Computed values

Q: What does LDA give for Nb3 Ta1 Ti1 (space group Fmm2) (using the TiTaW3 cell parameters)?
A: The density of states within about 0.2 eV of the Fermi energy is 1.498 states/eV per atom.

Task: estimate the HSE06 result for Sr4As2O (space group I4mm).
Answer: computed minimum direct band gap 1.894 eV

Q: What does r2SCAN give for Ag1 Mn1 Se4 Sn1 (space group Imma)?
A: The density of states within about 0.4 eV of the Fermi energy is 0.301 states/eV per atom, the spin polarization near the Fermi level is 68.31 % and the maximum local spin moment is 4.078 Bohr magnetons.

Task: estimate the OFR2 result for Cr8 Ta1 Zr3 (space group R3m) (remark: doubtful: it includes the strain energy of another functional's geometry).
Answer: formation energy from the elements 0.0 eV/atom

Q: What does PET-OMat-S (machine-learned potential) give for AuPb (space group P63/mmc)?
A: The c11 is 62.86 GPa, the c12 is 68.44 GPa, the c13 is 60.58 GPa, the c33 is 69.17 GPa and the c44 is 15.79 GPa.

Task: estimate the PBEsol+DMFT result for B2 FeAl.
Answer: largest paramagnetic-state d-shell local moment at long times 0.572 Bohr magnetons, max. d-shell μ_inst 1.729 Bohr magnetons and QP mass enhancement 1.708

Q: What does r2SCAN give for Ti5Si (space group Cmmm) (at 5 GPa)?
A: The computed bandgap is 0.0 eV.

Task: estimate the LDA result for MgCd2Sn3O6 (space group P4mm) (remark: doubtful: it includes the strain energy of another functional's geometry).
Answer: formation energy from the elements -1.3 eV/atom

Q: What does HSE06 give for MAX-phase V2GaC (biaxially strained by +2.4% in the (10-10) plane)?
A: The density of states within about 0.2 eV of the Fermi energy is 0.429 states/eV per atom, the strain-induced change in total energy is 17.20 meV per atom and the ⟨σ∥⟩ (tension positive) is 9.352 GPa.

Task: estimate the SevenNet-l3i5 (machine-learned potential) result for Cd3 Cu2 Li1 Mg2 (space group C222).
Answer: bulk elastic modulus 58 GPa

Q: What does HSE06 give for Ge2 Mg1 O5 (space group Cmcm)?
A: The density is 4.919 g/cm³, the mean nearest-neighbour distance is 1.853 Å, the cell length a is 3.585 Å, the lattice constant b is 9.686 Å, the cell parameter along the c axis is 9.704 Å and the average distance from the Ge site to its 6 nearest neighbors is 1.916 Å.

Q: What does r2SCAN give for Bi1 Cs1 Cu1 Tl1 (space group R3m)?
A: The formation energy from the elements is -0.2 eV/atom.

Task: estimate the HSE06 result for Al2 Ba1 Ge1 O6 (space group R-3).
Answer: computed minimum direct band gap 5.946 eV and mh* (harmonic average over directions) 1.748 m_e

Q: What does PBE+U give for Ca1 In1 Ni1 O4 (space group P212121)?
A: The net magnetic moment μ is 0.0 μB/atom.

Task: estimate the HSE06 result for As1 In1 K1 (space group C2/m).
Answer: computed bandgap 0.9 eV

Task: estimate the rVV10 result for C2H12Ga2N2 (space group P21/c) (pressurized to 4 GPa) (remark: doubtful).
Answer: mh* (harmonic average over directions) 1.703 m_e

Q: What does HSE06 give for Sr3Ga3Ge2TaO14 (space group P321) (remark: doubtful)?
A: The mh* (harmonic average over directions) is 3.108 m_e.

Task: estimate the PBEsol0 result for AlGaSSe2 (space group P43).
Answer: computed bandgap 3.8 eV

Task: estimate the HSE06 result for Co1 Zn1 (space group Pmmn) (using the PdZn cell parameters).
Answer: net magnetic moment μ 0.9 μB/atom

Q: What does PBEsol give for Mn1 Ni1 Zn6 (space group I4/mmm) (pressurized to 6 GPa)?
A: The mean atomic volume is 12 Å3/atom.

Experiment gives Pt (Fm-3m) a shear modulus of 61 GPa (polycrystal, 291 K, pure, cast), a Young's modulus of 172 GPa (293 K), a C11 of 346.7 GPa (cubic, single crystal) and a C12 of 250.7 GPa (single crystal, 300 K).
Task: estimate the PBEsol result for Pt (space group Fm-3m).
Answer: density of states within about 0.2 eV of the Fermi energy 1.798 states/eV per atom, average electron speed at the Fermi level 4.258 10⁵ m/s, Hill shear modulus 65.34 GPa, polycrystalline Young's modulus (Hill) 182.1 GPa, c11 350.9 GPa and c12 251.4 GPa

Q: What does BLYP give for Au4 Ca1 In2 Sn1 (space group R-3m)?
A: The computed bandgap is 0.0 eV.

Task: estimate the WC result for Co2 Fe1 Zr2 (space group Immm).
Answer: net magnetic moment μ 0.5 μB/atom

Q: What does PBEsol+DMFT give for Fe2 Ir2 Pd3 Pt1 (space group Pmmm)?
A: The largest paramagnetic-state d-shell local moment at long times is 2.716 Bohr magnetons and the max. d-shell μ_inst is 2.908 Bohr magnetons.